Computed values

| Crystal | Symmetry | System | Theory | Result |
|---|---|---|---|---|
| CSe2 | Cmce | at 0.5 GPa | r²SCAN+D3(BJ) | lattice constant a 6.461 Å; lattice constant b 5.732 Å; lattice constant c 8.827 Å; density 3.453 g/cm³; mean distance to the nearest neighbour 1.692 Å; mean distance from the Se site to its first shell of neighbours 1.692 Å |
| V2Rh | I4/mmm | - | WC | calculated band gap 0.00 eV |